First-principles data

* Ga2Te3 (Cc): DFT-LDA mean distance between the Te site and its first-shell neighbors 2.622 angstrom